DFT results

[HSE06@PBE] ordered In0.5Ga0.5Se (space group P3m1, trigonal), (0001) plane strained biaxially by +1.5%: calculated smallest direct gap = 0.859 eV